First-principles data

With AM05, we obtain for triclinic Bi₃Ca₃As₂PSeS₂ [P1, no. 1] (remark: doubtful: it includes the strain energy of another functional's geometry) an alloy formation enthalpy from the Cm parent compounds Ca₃Bi₃As₂PS₃ and Ca₃Bi₃As₂PSe₃ of 2.604 meV per atom.